We ran M06-SX on Al4P3Sb (No. 121) and found that its calculated bandgap is 1.71 eV.